GGA-PBEsol predicts that ZnGa2GeN4 (Pmm2) has a lowest q = 0 optical phonon frequency ν_opt (minus sign if imaginary) of 129.4 1/cm, a κl,avg (300 K) of 62.71 W/(m K) and a Tr(κL)/3 at 300 K with zero isotopic mass variance of 68.35 W/(m K). HSE predicts that Sr2CoAuN (P4/mmm) has a stiffness matrix element C33 of 281.4 GPa, a stiffness matrix element C44 of 26.05 GPa, a Poisson's ratio νH in the Hill approximation of 0.269, a longitudinal wave speed cL in a polycrystal of 4.201 km/s, a shear sound speed (polycrystalline) of 2.360 km/s and a Debye characteristic temperature from elastic data of 285.3 K. r²SCAN gives Al7P2As4Sb (R3m) a lowest q = 0 optical phonon frequency ν_opt (minus sign if imaginary) of 39.90 1/cm, a κl,avg (300 K) of 37.41 W/(m K), a κL (⊥ c, 300 K) of 45.69 W/(m K), a lattice thermal conductivity κL along c at 300 K of 20.86 W/(m K) and a Tr(κL)/3 at 300 K with zero isotopic mass variance of 37.63 W/(m K). HSE gives chalcopyrite Sb₂SiZn an average electron effective mass of 0.16 mₑ. PET-MAD-S 1.6 (machine-learned potential) gives CsF₆KTi (P312) a stiffness matrix element C44 of 8.80 GPa, a Poisson's ratio νH in the Hill approximation of 0.361, a longitudinal wave speed cL in a polycrystal of 3.014 km/s, a shear sound speed (polycrystalline) of 1.405 km/s and a Debye characteristic temperature from elastic data of 169.0 K. r²SCAN predicts that CaInN (P4/nmm) has a V/N of 18.3 Å³/atom. PET-OMAD-S (machine-learned potential) predicts that ordered In₀.₈Al₀.₂N (R3m) has a V/N of 14.5 Å³/atom. r²SCAN predicts that Al₂AsN₂P₂Sb₃ (Cm) (keeping the In₃Al₂AsN₂P₂ lattice) has a calculated band gap of 0.00 eV. PET-OMat-S (machine-learned potential) predicts that Hg₃I₃N (Pm) has a lowest q = 0 optical phonon frequency ν_opt (minus sign if imaginary) of 12.22 1/cm. DFT-LDA predicts that C₃Si₂Ti (Pmm2) (remark: doubtful: it includes the strain energy of another functional's geometry) has an E_form of -0.08 eV atom⁻¹. HSE gives Co₄CuTa (F4̄3m) a V/N of 12.6 Å³/atom. MACE-MPA-0 (machine-learned potential) gives PdPt₃ (I4/mmm) (keeping the PdCu₃ lattice) (remark: without LO-TO splitting) a maximum zone-center phonon frequency (no LO-TO splitting) of 289 1/cm. HSE predicts that BiSb3O8 (C2) has a calculated band gap of 3.77 eV. GGA-PBEsol gives LiBrF2 (R-3m) (remark: doubtful) a total (electronic + ionic) dielectric constant of 35.4. r²SCAN predicts that ordered Si₀.₅Ge₀.₅ (P3m1) (pressurized to 1.5 GPa) has a V/N of 20.9 Å³/atom. HSE gives ordered ZnSe₀.₄Te₀.₆ (I4̄m2) a stiffness matrix element C13 of 41.38 GPa, a stiffness matrix element C33 of 73.35 GPa, a stiffness matrix element C44 of 34.22 GPa, a Poisson's ratio νH in the Hill approximation of 0.289, a longitudinal wave speed cL in a polycrystal of 4.010 km/s and a shear sound speed (polycrystalline) of 2.183 km/s.